DFT results

At the r²SCAN on r²SCAN+rVV10 geometries level, an O atom (in C2H7O2Si; bonded to H and O; accepting an H bond from O, donating an H bond to O) of the adsorbed product of the step O-SiMe2(NMe2)* + H2O2 → O-SiMe2(OOH)* + HNMe2 (earlier: SiMe2(NMe2)2 binds at O-H and loses NMe2 as HNMe2) on α-cristobalite SiO2(101) with 4.9 Q³ silanols/nm² (coverage 0.61 per nm²) (remark: the product may have lower forms) shows a ground-state partial charge on O from Bader analysis of -0.66 e.